Simulation summary

tetragonal Ba$_2$ZrHfO$_6$ (space group P4/mmm) | vdW-DF-C09 (remark: doubtful: it includes the strain energy of another functional's geometry) | E$_f$: -3.8 eV/atom
CuVGe2O6 (space group C2/c) | PBE+U | E$_f$: -1.9 eV/atom
rhombohedral Zr$_3$V$_2$CN$_4$ (space group R-3m) | LDA | E$_f$: -1.6 eV/atom
rhombohedral YLuO$_3$ (space group R-3c) | SevenNet-0+D3(BJ) (machine-learned potential) | E$_f$: -3.6 eV/atom
trigonal Ti$_2$CoCuSn$_2$ (space group P3m1) | PBE | E$_f$: -0.2 eV/atom
Gd3RhGeSi (space group Pnma) | PBE+U | E$_f$: -0.8 eV/atom
tetragonal NiRu (space group P4/mmm) | RPBE (remark: doubtful: it includes the strain energy of another functional's geometry) | E$_f$: 0.2 eV/atom
In6As5Sb (space group P3m1) | LDA | E$_f$: -0.2 eV/atom
orthorhombic In$_2$GaSb$_3$ (space group Imm2) | r2SCAN | E$_f$: -0.2 eV/atom
TiTaSi4 (space group Amm2) | PBE (remark: doubtful: it includes the strain energy of another functional's geometry) | E$_f$: -0.4 eV/atom
orthorhombic W$_2$In$_2$PC (space group Amm2) | PET-OMAD-S (machine-learned potential) (remark: doubtful: it includes the strain energy of another functional's geometry) | E$_f$: 0.2 eV/atom
trigonal Na$_3$BiSbCl$_9$ (space group P3m1) | PET-MAD-S 1.6 (machine-learned potential) | E$_f$: -1.4 eV/atom
rhombohedral Y$_2$ZnP$_2$Br$_2$ (space group R3m) | PET-OMat-S (machine-learned potential) | E$_f$: -1.2 eV/atom
orthorhombic Ca$_2$ScNbO$_6$ (space group Pmm2) | PBE (remark: doubtful: it includes the strain energy of another functional's geometry) | E$_f$: -3.0 eV/atom
hexagonal RuNbCN (space group P-6m2) | PBEsol | E$_f$: -0.1 eV/atom
rhombohedral Ge$_2$Si$_3$C$_5$ (space group R3m) | r²SCAN+rVV10 (remark: doubtful: it includes the strain energy of another functional's geometry) | E$_f$: 0.5 eV/atom
Be3InPAs2 (space group P-6m2) | MACE-MPA-0 (machine-learned potential) | E$_f$: -0.1 eV/atom
orthorhombic PdAuSn$_8$ (space group C222) | PBE | E$_f$: -0.2 eV/atom
cubic Ti$_3$Mn (space group Pm-3m) | AM05 | E$_f$: 0.1 eV/atom
BiSbO4 (space group Cmmm) | r2SCAN | E$_f$: -1.4 eV/atom
tetragonal NaCaSb (space group P4/nmm) | MACE-MPA-0 (machine-learned potential) | E$_f$: -0.7 eV/atom
orthorhombic InGa$_3$N$_3$Sb (space group Pmm2) | PET-OMat-S (machine-learned potential) | E$_f$: -0.1 eV/atom
InAlB2N4 (space group Pm) | LDA (remark: doubtful: it includes the strain energy of another functional's geometry) | E$_f$: -0.8 eV/atom
monoclinic SnSi$_5$C$_4$Ge$_2$ (space group Cm) | PBEsol | E$_f$: 0.4 eV/atom
orthorhombic Ga$_3$AsSb$_2$ (space group Imm2) | PET-OMAD-S (machine-learned potential) | E$_f$: -0.2 eV/atom
monoclinic SrLa$_2$HfO$_6$ (space group P2$_1$/c) | MACE-MPA-0 (machine-learned potential) | E$_f$: -3.5 eV/atom
Zn5Se4Te (space group Imm2) | r²SCAN+D3(BJ) (remark: doubtful: it includes the strain energy of another functional's geometry) | E$_f$: -0.8 eV/atom
NaLiTa2O6 (space group R3) | SevenNet-l3i5 (machine-learned potential) | E$_f$: -2.7 eV/atom
tetragonal TaRu$_2$Al (space group P4/mmm) | vdW-DF-C09 | E$_f$: -0.6 eV/atom
tetragonal GaH$_2$F (space group P4/mmm) | SevenNet-0 (machine-learned potential) | E$_f$: -0.7 eV/atom
BeZn3S4 (space group P3m1) | SCAN (remark: doubtful: it includes the strain energy of another functional's geometry) | E$_f$: -1.0 eV/atom
rhombohedral AlBNSb (space group R3m) | SevenNet-0 (machine-learned potential) | E$_f$: -0.3 eV/atom